{"compound": "AgAsS2O8", "space_group": "R-3, #148", "method": "r2SCAN with spin–orbit coupling", "SOC-induced valence-band spin splitting [meV]": 0.00, "α (VB spin splitting) [eV Å]": 0.00, "conduction band spin-splitting energy [meV]": 0.00, "SOC-induced spin-splitting parameter α (conduction band) [eV Å]": 0.00}
{"compound": "Cs4H2BrCl", "space_group": "P2/m, #10", "method": "r2SCAN with spin–orbit coupling", "SOC-induced valence-band spin splitting [meV]": 0.00, "α (VB spin splitting) [eV Å]": 0.00, "conduction band spin-splitting energy [meV]": 0.00, "SOC-induced spin-splitting parameter α (conduction band) [eV Å]": 0.00}
{"compound": "KAu(N3)4", "space_group": "C2/c, #15", "method": "r2SCAN with spin–orbit coupling", "SOC-induced valence-band spin splitting [meV]": 0.00, "α (VB spin splitting) [eV Å]": 0.00, "conduction band spin-splitting energy [meV]": 0.00, "SOC-induced spin-splitting parameter α (conduction band) [eV Å]": 0.00}
{"compound": "Tl2TiBrCl5", "space_group": "I4mm", "method": "r2SCAN with spin–orbit coupling", "SOC-induced valence-band spin splitting [meV]": 0.00, "conduction band spin-splitting energy [meV]": 0.00}
{"compound": "C8H8N2O", "space_group": "P-1, #2", "method": "r2SCAN with spin–orbit coupling", "SOC-induced valence-band spin splitting [meV]": 0.00, "α (VB spin splitting) [eV Å]": 0.00, "conduction band spin-splitting energy [meV]": 0.00, "SOC-induced spin-splitting parameter α (conduction band) [eV Å]": 0.00}
{"compound": "TlRh(CO3)2", "space_group": "R-3, #148", "method": "r2SCAN with spin–orbit coupling", "SOC-induced valence-band spin splitting [meV]": 0.00, "α (VB spin splitting) [eV Å]": 0.00, "conduction band spin-splitting energy [meV]": 0.00, "SOC-induced spin-splitting parameter α (conduction band) [eV Å]": 0.00}
{"compound": "C12H11ClN2O", "space_group": "P21", "method": "r2SCAN with spin–orbit coupling", "SOC-induced valence-band spin splitting [meV]": 0.00, "conduction band spin-splitting energy [meV]": 0.00}
{"compound": "K2Pd(CO3)2", "space_group": "C2/m", "method": "r2SCAN with spin–orbit coupling", "SOC-induced valence-band spin splitting [meV]": 0.00, "α (VB spin splitting) [eV Å]": 0.00, "conduction band spin-splitting energy [meV]": 0.00, "SOC-induced spin-splitting parameter α (conduction band) [eV Å]": 0.00}
{"compound": "K2AgH3", "space_group": "Cmce, #64", "method": "r2SCAN with spin–orbit coupling", "SOC-induced valence-band spin splitting [meV]": 0.00, "α (VB spin splitting) [eV Å]": 0.00, "conduction band spin-splitting energy [meV]": 0.00, "SOC-induced spin-splitting parameter α (conduction band) [eV Å]": 0.00}
{"compound": "Rb3Pb2PaS6", "space_group": "C2/m", "method": "r2SCAN with spin–orbit coupling", "SOC-induced valence-band spin splitting [meV]": 0.00, "α (VB spin splitting) [eV Å]": 0.00, "conduction band spin-splitting energy [meV]": 0.00, "SOC-induced spin-splitting parameter α (conduction band) [eV Å]": 0.00}
{"compound": "Na2TlRhO4", "space_group": "P2/m, #10", "method": "r2SCAN with spin–orbit coupling", "SOC-induced valence-band spin splitting [meV]": 0.00, "α (VB spin splitting) [eV Å]": 0.00, "conduction band spin-splitting energy [meV]": 0.00, "SOC-induced spin-splitting parameter α (conduction band) [eV Å]": 0.00}
{"compound": "SrAlO(BO3)", "space_group": "Pccn, #56", "method": "r2SCAN with spin–orbit coupling", "SOC-induced valence-band spin splitting [meV]": 0.00, "α (VB spin splitting) [eV Å]": 0.00, "conduction band spin-splitting energy [meV]": 0.00, "SOC-induced spin-splitting parameter α (conduction band) [eV Å]": 0.00}